First-principles data

We ran DFT-PBE on the (110) cubic InP surface (space group #216) (slab thickness = 4.2 Å) and found that its ionization potential is 5.40 eV. Experimentally, it has an ionisation energy of 5.68 eV (single crystal, (110) face, photoelectric threshold). We ran DFT-r2SCAN on the (010) ZrHfO4 surface (space group #59) (slab thickness = 7.1 Å) and found that its ionization potential is 6.14 eV. When the (010) surface of SnSiO4 (space group Cmmm) (12.9 Å film) is calculated with DFT-PBE, the ionization potential is 7.22 eV. We ran PBE+D3(BJ) on the (11-20) BeZnSTe surface (space group #160) (slab thickness = 7.8 Å) and found that its ionization potential is 5.30 eV.